Simulation summary

crystal, functional, remark, result
(HfO2)0.659(Y2O3)0.198(MgO)0.144 glass, r2SCAN+rVV10, a learned potential made the glass, density (d) 7.498 g cm⁻³; Young's modulus (Y) 134.233 GPa; avg. CN of cations 6.234; average bond length d_avg 2.166 Å; ΔE_form -3.708 eV atom⁻¹
Si0.39Mg0.37Sr0.24O0.99N0.26 glass, a learned potential, -, mass per unit volume 3.330 g cm⁻³; number of atoms per unit volume 74.751 atoms/nm³; cation coordination number (average) 4.976
Ge36As28Te26S10 glass (at.%), r2SCAN+rVV10, a learned potential made the glass, density (d) 4.989 g cm⁻³; Young's modulus (Y) 32.564 GPa; average coordination number Z 3.007; average bond length d_avg 2.535 Å; ΔE_form 0.038 eV atom⁻¹
(Nb2O5)0.545(Ta2O5)0.107(ZnO)0.132(TeO2)0.215 glass, r2SCAN+rVV10, a learned potential made the glass, density (d) 4.968 g cm⁻³; Young's modulus (Y) 72.505 GPa; avg. CN of cations 5.368; average bond length d_avg 1.964 Å; ΔE_form -2.603 eV atom⁻¹
amorphous Si61Al22Y17 oxide, a learned potential, -, mass per unit volume 2.841 g cm⁻³; number of atoms per unit volume 71.540 atoms/nm³; cation coordination number (average) 4.448
amorphous Sb21Ge10Te59Se10, r2SCAN+rVV10, a learned potential made the glass, density (d) 5.618 g cm⁻³; Young's modulus (Y) 19.896 GPa; average coordination number Z 2.630; average bond length d_avg 2.783 Å; ΔE_form 0.000 eV atom⁻¹
"In2O3–SnO2 glass (41.8 mol% In2O3, 58.2 mol% SnO2)", r2SCAN+rVV10, a learned potential made the glass, density (d) 6.749 g cm⁻³; Young's modulus (Y) 116.704 GPa; avg. CN of cations 5.803; average bond length d_avg 2.129 Å; ΔE_form -1.771 eV atom⁻¹
"Nb2O5–La2O3 glass (78 mol% Nb2O5, 22 mol% La2O3)", r2SCAN+rVV10, a learned potential made the glass, mass per unit volume 4.94 g cm⁻³